Ba1 N2 O4 Sr1 Ta2 (Cm) was studied in DFT-LDA (remark: doubtful: it includes the strain energy of another functional's geometry), where its excess enthalpy over a mechanical mixture of Ima2 SrTaNO2 and Ima2 BaTaNO2 equals 11.02 meV/atom.